Zr2HfSe6 [P-31m, trigonal], start: r²SCAN, carriers: electrons / G₀W₀@r2SCAN / G0W0 electron effective mass along the lightest direction 0.44 mₑ / largest principal electron effective mass (G₀W₀) 1.56 mₑ / assured G0W0 electron DOS effective mass 1.83 mₑ / G0W0 Fermi surface complexity factor for electrons 5.7 / assured Nv*K* for electrons from one-shot GW 5.7
Hg2GeTe4 [I-4, tetragonal], start: r²SCAN, carriers: electrons / G₀W₀@r2SCAN / G0W0 electron effective mass along the lightest direction 0.08 mₑ / largest principal electron effective mass (G₀W₀) 0.10 mₑ / assured G0W0 electron DOS effective mass 0.08 mₑ / G0W0 Fermi surface complexity factor for electrons 0.9 / assured Nv*K* for electrons from one-shot GW 0.9
InMg3AsSe3 [R3m, rhombohedral], start: r²SCAN, carriers: electrons / G₀W₀@r2SCAN / G0W0 electron effective mass along the lightest direction 0.11 mₑ / largest principal electron effective mass (G₀W₀) 0.23 mₑ / assured G0W0 electron DOS effective mass 0.14 mₑ / G0W0 Fermi surface complexity factor for electrons 1 / assured Nv*K* for electrons from one-shot GW 1
InBiSrBaO6 [P2_1, monoclinic], start: HSE06, carriers: electrons / G₀W₀@HSE06 / G0W0 electron effective mass along the lightest direction 0.33 mₑ / largest principal electron effective mass (G₀W₀) 0.41 mₑ / assured G0W0 electron DOS effective mass 0.36 mₑ / G0W0 Fermi surface complexity factor for electrons 1 / assured Nv*K* for electrons from one-shot GW 1
ZnGeF6 [Fm-3m, cubic], start: r²SCAN, carriers: electrons / G₀W₀@r2SCAN / G0W0 electron effective mass along the lightest direction 0.48 mₑ / largest principal electron effective mass (G₀W₀) 0.48 mₑ / assured G0W0 electron DOS effective mass 0.48 mₑ / G0W0 Fermi surface complexity factor for electrons 1 / assured Nv*K* for electrons from one-shot GW 1
BeSi5C4N2 [P-4m2], start: r²SCAN, carriers: electrons / G₀W₀@r2SCAN / G0W0 electron effective mass along the lightest direction 0.31 mₑ / largest principal electron effective mass (G₀W₀) 0.35 mₑ / assured G0W0 electron DOS effective mass 0.36 mₑ / G0W0 Fermi surface complexity factor for electrons 3.2 / assured Nv*K* for electrons from one-shot GW 1.3